DFT results

tetragonal BiCu₂BaSb [P4/nmm, tetragonal]
functional: r²SCAN+rVV10
spectral position of the reflectivity minimum: 700 nm
minimum reflectance of the dip: 35 %

triclinic FeSc₂ [P-1, triclinic]
functional: DFT-r2SCAN
largest sphere-integrated spin magnetic moment: 2.31 Bohr magnetons

La4ZnSi3 [Pmm2]
functional: DFT-r2SCAN
remark: metallic, and in good metals electrons carry most of the heat
B/G: 1.66
longitudinal acoustic velocity: 4.50 km/s
transverse acoustic velocity: 2.60 km/s
Debye sound velocity vD: 2.88 km/s
Debye temperature TD: 288 K
κph,min: 0.61 W/(m K)

monoclinic Y₂NBrCl₂ [C2/m, monoclinic]
functional: r²SCAN+rVV10
mean atomic volume: 24.2 Å³/atom

C17H12FN3OS2 [P-1]
functional: r²SCAN+rVV10
splitting of the top two valence bands: 0.01 eV

filled skutterudite LaOs4P12 [Im-3]
functional: DFT-r2SCAN
number of electrons in occupied 3p states per P atom: 3.4
occupied P 3p band center relative to the Fermi level: -3.86 eV

orthorhombic Cu₃Si [Pmmm, orthorhombic]
functional: DFT-r2SCAN
ratio of absorption cross-section to particle volume for a small sphere suspended in water at wavelengths of 400 to 700 nm: 17 μm²/μm³
ratio of absorption cross-section to particle volume for a small sphere suspended in water at wavelengths of 700 to 1350 nm: 3.1 μm²/μm³

Sc4FeGa3 [P4/mmm]
functional: DFT-r2SCAN
shortest Sc–Fe bond length: 2.77 angstrom
shortest Sc–Ga bond length: 2.88 angstrom

orthorhombic Tl₃LiBr₄ [Pmn2₁, orthorhombic]
functional: r²SCAN+rVV10
shortest Li–Br bond length: 2.51 angstrom
shortest Tl–Br bond length: 3.00 angstrom

hexagonal SnAuSr [P-6m2, hexagonal]
functional: DFT-r2SCAN
shortest Au–Sn bond length: 2.79 angstrom
shortest Sr–Au bond length: 3.45 angstrom

tetragonal Ni₂La₅Te [I4/mcm, tetragonal]
functional: DFT-r2SCAN
average Bader volume of La: 26.9 Å^3
average Bader volume of Ni: 26.1 Å^3
average Bader volume of Te: 40.0 Å^3

orthorhombic MnBeCsS₃ [Cmcm, orthorhombic]
functional: DFT-r2SCAN
hull distance: 40 meV per atom
cohesion energy: 3.94 eV per atom
density: 3.58 g/cc

orthorhombic Fr₅HCl₄ [Immm, orthorhombic]
functional: r²SCAN+rVV10
heat of formation: -1.81 eV per atom

orthorhombic Ca₅Ge₂As₂ [Cmce, orthorhombic]
functional: r²SCAN+rVV10
average net Bader charge per Ca atom: 1.38 e
average net Bader charge per Ge atom: -1.44 e
average net Bader charge per As atom: -2.02 e

monoclinic Sr₂MnP₃O₁₁ [P2₁/c, monoclinic]
functional: r²SCAN+U
m(Mn): 3.38 Bohr magnetons

monoclinic GaCoY₂ [P2₁/m, monoclinic]
functional: DFT-r2SCAN
number of electrons in occupied 4d states per Y atom: 2.0
occupied Y 4d band center relative to the Fermi level: -1.62 eV
number of electrons in occupied 3d states per Co atom: 7.8
occupied Co 3d band center relative to the Fermi level: -1.90 eV
number of electrons in occupied 4s states per Ga atom: 1.3
occupied Ga 4s band center relative to the Fermi level: -6.38 eV

orthorhombic GaCaSb [Pnma, orthorhombic]
functional: r²SCAN+rVV10
elastic constant C44: 27.2 GPa
elastic constant C55: 32.4 GPa
elastic constant C66: 20.1 GPa

cubic RhSrNaH₆ [F-43m, cubic]
functional: DFT-r2SCAN
heat of formation: -0.58 eV per atom

orthorhombic Mo₃V₃Ta₂ [Immm, orthorhombic]
functional: DFT-r2SCAN
plasma frequency: 6.45 eV
root mean square (RMS) electron velocity on the Fermi surface: 5.11 ×10⁵ m/s
product of resistivity and mean free path: 6.51 ×10⁻¹⁶ Ω m²
plasma frequency along the direction where it is lowest: 5.55 eV
largest principal value of ωp: 7.39 eV
electrical resistivity times electron mean free path (ρ·λ) for transport along the best axis: 5.08 ×10⁻¹⁶ Ω m²

tetragonal GaCoLa₂C [P4/mmm, tetragonal]
functional: DFT-r2SCAN
mean atomic volume: 21.4 Å³/atom

cubic Sn₂Am₂O₇ [Fd-3m, cubic]
functional: DFT-r2SCAN
m(Am): 5.40 Bohr magnetons

tetragonal Hg₂KRb₂F₇ [I4/mmm, tetragonal]
functional: DFT-r2SCAN
magnitude of e²qQ/h at the K site: 0.627 MHz
highest K NQR frequency: 0.313 MHz

ZrCo2GaAl4 [I4/mmm]
functional: DFT-r2SCAN
magnitude of e²qQ/h at the Co site: 29.9 MHz
highest Co NQR frequency: 6.41 MHz
main component Vzz of the EFG tensor at Ga: 10.1 ×10²¹ V/m²
EFG asymmetry parameter η at the Ga site: 0.00
magnitude of e²qQ/h at the Ga site: 41.9 MHz
highest Ga NQR frequency: 21.0 MHz

monoclinic Hf₃Ba₂S₈ [C2/m, monoclinic]
functional: r²SCAN+rVV10
main component Vzz of the EFG tensor at Ba: -11.5 ×10²¹ V/m²
EFG asymmetry parameter η at the Ba site: 0.15
magnitude of e²qQ/h at the Ba site: 65.8 MHz
highest Ba NQR frequency: 33.0 MHz

Bi3O2F5 [Pnma]
functional: DFT-r2SCAN
electron effective mass parallel to the layers: 0.88 m_0
me* (DOS): 0.78 m_0
conduction-band effective DOS at 300 K: 1.7e+19 per cm³
spacing of the two lowest CBs: 0.21 eV
hole mass: 11 m_0
in-plane hole effective mass m*h,∥: 8.3 m_0

monoclinic SnPd₈Te₂ [C2/m, monoclinic]
functional: DFT-r2SCAN
Fermi-level DOS projected onto Pd 4d orbitals (per eV per Pd atom): 0.27
Fermi-level DOS projected onto Sn 5s orbitals (per eV per Sn atom): 0.12
Fermi-level DOS projected onto Sn 5p orbitals (per eV per Sn atom): 0.21
Fermi-level DOS projected onto Te 5s orbitals (per eV per Te atom): 0.042
Fermi-level DOS projected onto Te 5p orbitals (per eV per Te atom): 0.46

Mg2FePtO6 [R3]
functional: r²SCAN+U
G-modulus: 77.8 GPa
Young's modulus (Y): 202 GPa
Poisson's ratio: 0.30
density: 6.28 g/cc
inverse volume compressibility: 166 GPa
universal elastic anisotropy (AU): 0.06

tetragonal Ni₄La₂GeAs₃ [P-4m2, tetragonal]
functional: DFT-r2SCAN
magnitude of e²qQ/h at the Ge site: 60.8 MHz
highest Ge NQR frequency: 10.1 MHz

orthorhombic Sc₂B₃C [Pmm2, orthorhombic]
functional: DFT-r2SCAN
imaginary part of the interband dielectric function at 3 eV: 12
imaginary part of the interband dielectric function at 5 eV: 7.3

triclinic NiP₂O₇ [P-1, triclinic]
functional: r²SCAN+SOC
SOC-induced valence-band spin splitting: 0.00 meV
valence-band spin-splitting constant: 0.00 eV Å
conduction band spin-splitting energy: 0.00 meV
SOC-induced spin-splitting parameter α (conduction band): 0.00 eV Å

monoclinic Al₃Ga₂Y₂ [C2/m, monoclinic]
functional: DFT-r2SCAN
elastic constant C44: 74.5 GPa
elastic constant C55: 46.1 GPa
elastic constant C66: 60.9 GPa
elastic constant C15: -1.7 GPa
elastic constant C25: 3.3 GPa
elastic constant C35: -12.0 GPa

rhombohedral Ti₈CN₄ [R-3m, rhombohedral]
functional: DFT-r2SCAN
average Bader volume of Ti: 11.5 Å^3
average Bader volume of C: 14.1 Å^3
average Bader volume of N: 11.4 Å^3